According to rSCAN, monoclinic ordered SrNiRuSi0.5Ge1.5 (C2) (remark: doubtful: it includes the strain energy of another functional's geometry) has a ΔH_mix relative to SrNiRuGe2 (I-4m2) and SrNiRuSi2 (I-4m2) of -2.250 meV per atom.